DFT-PBEsol gives CdWSe4 (space group Pnc2) a density of states within about 0.4 eV of the Fermi energy of 0.419 states/eV per atom.